First-principles data

Task: estimate the CCSD(T)//ωB97X-D3(BJ) result for the gas-phase electron-impact dissociative ionization e + SbFBr2 → SbBr2⁺ + F + 2e (remark: not checked against measurements).
Answer: thermodynamic threshold (T = 0 K) 12.67 eV

Q: What does rev-vdW-DF2//r2SCAN+rVV10 give for the etch step (*O)2SiF2 + HCl(g) → (*O)SiClF2 + *OH (HCl breaking the Si-O back bond; once the site has reacted with 1 HF) on α-cristobalite SiO2(101) with 4.9 F per nm² (1.63 nm² cell) (remark: r2SCAN+rVV10 missed its lab check on barriers)?
A: The E_act (adsorbed reactants → TS) is 1.33 eV, the transition-state energy relative to the separated reactants is 1.14 eV, the backward barrier is 0.80 eV and the overall activation energy (maximum energy increase from any state to any subsequent state) is 1.33 eV.

Task: estimate the r2SCAN result for vacancy-mediated migration of Mo in TiSi2 (titanium disilicide) (#70) (replacing titanium, with a titanium-site vacancy as its partner, axes labelled in order of increasing length a, b, c) (remark: not checked against measurements).
Answer: vacancy–solute binding energy, positive for attraction 0.13 eV

Task: estimate the PW6B95-D3(BJ)//ωB97X-D3(BJ) result for the gas-phase silylation reaction CrO2Cl2 + SiH4 → CrO2(SiH3)Cl + HCl (remark: not checked against measurements; a lower saddle may exist).
Answer: enthalpy barrier at 298 K with respect to the free reactants on the singlet potential energy surface 153.2 kJ mol⁻¹

Q: What does rev-vdW-DF2//r2SCAN+rVV10 give for the reaction O-H* + O-Zr(NMe2)3* → (O)2Zr(NMe2)2* + HNMe2 (later ligand exchange; following O-H* + Zr(NMe2)4 → O-Zr(NMe2)3* + HNMe2; the grafted Zr is bonded to one O and one OH of the surface) on amorphous InGaZnO4 with a surface OH concentration of 6.9 per nm² (cell cross-section 1.16 nm² parallel to the surface) (remark: r2SCAN+rVV10 missed its lab check on barriers; a lower path may exist; may be largely strain; one patch of a glass that a learned potential made; other bonds change too; the saddle may be that of another motion)?
A: The reverse barrier height with respect to the products in their adsorbed state is 0.72 eV and the effective energy barrier including the desorption step (largest climb from any state to any later state) is 0.77 eV.

Q: What does ωB97M-V//ωB97X-D3(BJ) give for bond breaking in a free ScCl molecule to give neutral Sc and Cl atoms (remark: not checked against measurements; a ground state's spin is unsure; spin-contaminated)?
A: The D_0 is 4.52 eV.

Task: estimate the transition-state theory on ωB97M-V//PBE0-D3(BJ) with Lindemann falloff result for the gas-phase reaction W((CH3)3CN)2(N(CH3)2)2 → W((CH3)3CN)2(CH3NCH2) + HN(CH3)2 (remark: this method missed its lab check on main-group rates; the saddle lies below the separated products; a species has a lower, rearranged form).
Answer: log10 of an upper bound on the rate constant in s⁻¹ at 300 °C, in 100 Pa of N2 -5.3

Q: What does r2SCAN+rVV10 give for a Ru atom (bonded to 7 C) of intact adsorbed tricarbonyl(2,3-dimethylbutadiene)ruthenium on p(2×1)-O/Mo(110) (0.5 ML, threefold hollow) (surface coverage 0.89 nm⁻²) (remark: at best metastable, as a reacted form is lower)?
A: The d_min(Ru–C) is 1.86 Å, the d_max(Ru–C) is 2.32 Å and the height above the topmost non-hydrogen atom of the adsorbate-free surface is 1.7 Å.